Q: What does optB86b-vdW give for the (001) surface of CdO in Fm-3m (18.8 Å film)?
A: The density of states within about 0.2 eV of the Fermi energy is 0.222 states/eV per atom.

Task: estimate the PET-OMAD-S (machine-learned potential) result for a neutral vacancy on the germanium sublattice (site 4 of 5) in Ge₅Si₃ in P3m1 (supercell of 32 atoms, under germanium-rich conditions).
Answer: defect formation enthalpy ΔH_f 2.37 eV

Task: estimate the PBE+D2 result for a Ni₂In₃(101̄0) slab in P3̄m1 (11.5 Å thick layer).
Answer: electron work function 4.34 eV

Q: What does optB88-vdW give for a two-dimensional structure of TiSnSe₄ in Pmn2₁ (thickness 1 layer)?
A: The electron work function is 5.97 eV.